At the RPBE level, Ni grain-boundary diffusion in fcc Ag along the Σ5 (210)[001] symmetric tilt boundary (remark: the same calculation in r2SCAN missed its lab check; may depend on the cell's width) shows an energy of the Ni interstitial or interstitialcy above the most stable state of Ni there of 0.12 eV.